DFT results

NiAu2Sn4 (R-3m, #166); optPBE-vdW (remark: doubtful: it includes the strain energy of another functional's geometry); formation energy: -0.11 eV per atom
PbZn3S3Te (R3m, #160); HSE06 hybrid DFT (remark: doubtful: it includes the strain energy of another functional's geometry); formation energy: -0.66 eV per atom
Ag2HgBr2I2 (P1, #1); DFT-LDA; formation energy: -0.54 eV per atom
Zr4CrAlN2 (P-6m2, #187); r2SCAN meta-GGA (remark: doubtful); formation energy: -0.87 eV per atom
Ir4CuZnGa2 (P4/mmm, #123); rMS-RPBEl; formation energy: -0.22 eV per atom
InGa4P2Sb3 (Imm2, #44); DFT (PBEsol); formation energy: -0.15 eV per atom
Mn2FePt2CoAl2 (P-4m2, #115); AM05 (remark: doubtful: it includes the strain energy of another functional's geometry); formation energy: -0.46 eV per atom
MgBeCd2Te4 (P3m1, #156); r2SCAN meta-GGA; formation energy: -0.59 eV per atom
SbNbO4 (Cmc21, #36); r2SCAN meta-GGA; formation energy: -2.31 eV per atom
NbCl5 (P63/mmc, #194); rev-vdW-DF2; formation energy: -1.41 eV per atom [lab value: NbCl5 (monoclinic, C2/m): formation enthalpy -797.5 kJ/mol, or -1.378 eV/atom (298 K)]
NbW3S7Te (P3m1, #156); PET-OMat-S (machine-learned potential) (remark: doubtful: it includes the strain energy of another functional's geometry); formation energy: -0.73 eV per atom
Cs2KMoBrCl5 (I4mm, #107); SevenNet-l3i5 (machine-learned potential); formation energy: -1.58 eV per atom
ZrTi2SnTe8 (P2, #3); r2SCAN+D3(BJ); formation energy: -0.68 eV per atom
InBiSSe2 (P3m1, #156); r2SCAN meta-GGA (remark: doubtful: it includes the strain energy of another functional's geometry); formation energy: -0.55 eV per atom
YCdAsO (P4/nmm, #129); DFT (PBEsol); formation energy: -1.78 eV per atom
TiTa2W8 (C2/m, #12); HSE06 hybrid DFT; formation energy: -0.06 eV per atom
IrAuCd2In2 (P4/mmm); DFT (PBEsol); formation energy: -0.07 eV per atom
ScMn2In4 (I4/mmm); HSE06 hybrid DFT; formation energy: -0.11 eV per atom
Nb3MoC2N2 (P3m1, #156); RPA@r2SCAN; formation energy: -0.71 eV per atom
AgNi3Cu3Al (R3m, #160); MACE-MPA-0 (machine-learned potential); formation energy: -0.04 eV per atom
Pt3AgCu4 (Pmm2, #25); SevenNet-l3i5 (machine-learned potential); formation energy: -0.09 eV per atom
Ba2La2O5 (P21/c, #14); DFT (PBEsol); formation energy: -3.14 eV per atom
BaZn2Si (R3m, #160); r2SCAN meta-GGA; formation energy: -0.22 eV per atom
SrSnS2 (Amm2, #38); rVV10; formation energy: -1.46 eV per atom